compound  symmetry  system  functional  result
intermetallic HfCuNi  I4mm  cell parameters taken from HfPdNi  r2SCAN+rVV10  resistivity times mean free path, ρλ (in the basal plane) 13.30 10⁻¹⁶ Ω m²; resistivity times mean free path, ρλ (along c) 17.96 10⁻¹⁶ Ω m²
magnesium zirconium nitride MgZr3N  Pmmm  at 12 GPa  OFR2  calculated band gap 0.00 eV
intermetallic TaFePtPd  I-4m2  -2% isotropic strain within the (001) plane  r2SCAN  strain normal to the (001) plane 2.094 %
ordered Rb0.5Na0.5TlSi  P4mm  -  BEEF-vdW  calculated band gap 0.00 eV